Computed values

When a silicon-on-germanium substitution (SiGe) (site 3 of 3) in orthorhombic Sr₂Pt₃AgGe₄ (C222, no. 21) (1 of 12 replaced) is calculated with r²SCAN, the substitution energy is -0.20 eV.